First-principles data

[LC-ωPBE-D3(BJ)/SMD//B3LYP-D4] Si–O bond-breaking reaction of water with Si(OSiH3)F2-OSiH3 (a cluster mimicking SiO2) promoted by aqueous ethane-1,2-diamine, 3 further explicit waters, etchant at 1 mol/L, associative path (remark: this method missed its lab check): Gibbs free energy of association of the separated reactants into the reactant complex at 25 °C = 31.4 kJ/mol, G(TS1) − G(separated reactants) for Si–O formation at 25 °C = 38.8 kJ/mol, Gibbs free energy of the first intermediate (adduct) relative to the separated reactants at 25 °C = 20.5 kJ/mol, ΔG(TS2, 2 H transfers) vs. separated reactants at 25 °C = 16.0 kJ/mol, G(INT2, adduct) − G(separated reactants) at 25 °C = -31.6 kJ/mol, free energy of adduct intermediate IM3 with respect to the isolated reactants at 25 °C = -17.0 kJ/mol
[HSE06 ΔSCF] Si(110)/SiO2/HfO2 stack, mean line of the regular Si atoms inside the amorphous SiO2 on the channel's upper face in a stack (remark: one small model of the interface; the frozen core made Si's shifts 12% too large in test molecules; includes this model's interface dipole): Si 2p XPS peak shift towards higher binding energy from the average position inside the elemental silicon = 3.37 eV
[r²SCAN+rVV10] single In adatom on H-terminated Si(111) (one H per surface Si atom) (remark: this method missed its lab check on barriers; a lower site between the capping atoms may have been missed): minimum activation energy for surface diffusion by hopping = 0.091 eV
[PBEsol ΔSCF on r²SCAN+rVV10 geometries] hydroxylated w-ZnO(0001) with a bridging OH coverage of 5.6 nm⁻², C atom (in C2H6GaO; bonded to 3 H and C) of the adsorbed product of the step O-GaEt2* + H2O → O-GaEt(OH)* + C2H6 (earlier: GaEt3 binds at O-H and loses Et as C2H6), coverage 0.92 per nm² (remark: not checked against measurements; the slab has an unscreened polarization field; the product may have lower forms): C 1s core-level shift (CLS) referenced to the C atom with 3 H and one C as neighbors in an isolated GaEt3 molecule = -1.80 eV
[DFT (LDA)] WSSe/WSe2 heterobilayer with AbA CbC stacking (top layer Se-W-S from the bottom up), sites lettered from the bottom, anions in capitals, strained to a common lattice (remark: not checked against measurements): relative stacking energy (AbA BaB set to zero) = 39.98 meV per unit cell, interlayer distance between facing atomic planes = 3.286 Å, potential step (top vacuum minus bottom vacuum) = -679.4 mV, interlayer shear mode frequency in the rigid-layer approximation = 8.2 cm⁻¹, layer-breathing phonon frequency with the layers treated as rigid = 21.8 cm⁻¹
[transition-state theory on rev-vdW-DF2//r²SCAN+rVV10] amorphous HfO2 film surface with an areal OH density of 6.7/nm², reaction O-H* + Ru(tmm)(CO)3 → O-Ru(CO)3(tmm·H)* (Ru(tmm)(CO)3 = tricarbonyl(trimethylenemethane)ruthenium) at a full inhibitor layer of (dimethylamino)trimethylsilane (bound by SiMe3(NMe2) + H* → SiC3H9* + C2H7N; 2.5 per nm²), less one molecule per cell,, 1.19 nm² cell, gas at 10 Pa (remark: not checked against measurements; one patch of a glass that a learned potential made; with estimated vibrations): log10 of the surface reaction rate constant relative to the adsorbed state, k in s⁻¹, T = 250 °C = -6.2
[hybrid DFT (HSE06)] wurtzite aluminum nitride, oxygen–vacancy defect pair (O_N–V_Al), in its lowest form at each charge (remark: not checked against measurements): relaxation volume for q = -1, EF at the VBM = 2.9 Å3, ΔV_rel (q = -1, EF = EC) = -4.1 Å3, ∂E^f/∂ε_biax, (001) plane, tensile ε > 0, q = -1, EF = VBM = -178 meV/%, strain derivative of the defect formation energy for uniaxial stress along [100] (tensile strain positive), charge state -1, EF at the VBM, minimum over defect orientations = -81 meV/%, max. dE_f/dε over orientations (uniaxial stress ∥ [100], tensile ε > 0, q = -1, EF = E_VBM) = -35 meV/%
[transition-state theory on r²SCAN+rVV10] clean Mo(110) surface, dicarbonyl(methylcyclopentadienyl)(nitrosyl)molybdenum adsorbed on a full inhibitor layer of (dimethylamino)trimethylsilane (bound by SiMe3(NMe2) → SiC5H14N* + ½ H2; 2.0 per nm²), less one molecule per cell,, 1.54 nm² cell (remark: not checked against measurements; the adsorbed molecule has taken so much charge that it has all but reacted; with estimated vibrations): Ea(molecular desorption, 250 °C) in the Arrhenius rate law = 6.95 eV, log10 of the frequency factor for molecular desorption in s⁻¹ at 250 °C = 21.4, 150 °C rate constant for desorption as the intact molecule, as log10(k/s⁻¹) = -61.5, 250 °C rate constant for desorption as the intact molecule, as log10(k/s⁻¹) = -45.6, 350 °C rate constant for desorption as the intact molecule, as log10(k/s⁻¹) = -34.9